Calculations on a (11-20)-oriented trigonal InAlSb2 surface (P3m1) (4.5 Å thin film) with HSE06@PBE yield an ionization energy of 5.52 eV.